Computed values

Q: What does PBE0-D3(BJ) on r²SCAN+rVV10 geometries give for one Cl2 molecule in amorphous SiOCN with 11 at.% H (Si40O40N18C10H14 model) (most favorable site in one cell, center to nearest glass atom 3.14 Å before insertion, shortest contact after insertion 2.40 Å for Cl–H) (remark: not checked against measurements; the glass is a bond-switching model; for the intact gas, which may also react with the glass)?
A: The ΔE_sol (free gas → dissolved state, negative if exothermic) is -0.71 eV.

Q: What does PBEsol ΔSCF on r²SCAN+rVV10 geometries give for an F atom (in F5Mo; bonded to Mo) of reacted MoF6 (split into F5Mo (on Co) and F (on Co)) on pristine Co(0001) (coverage = 1.19/nm2) (remark: not checked against measurements; other products may be lower)?
A: The BE(F 1s) + Φ(adsorbate-free surface) − BE(F 1s, F bonded to Mo in MoF6 gas) is -4.30 eV.